We ran SG4 on tetragonal YGaSnSi (No. 123) (+1% biaxial strain in the (110) plane) and found that its strain energy per atom is 1.606 meV/atom and its average in-plane stress (tensile positive) is 1.418 GPa.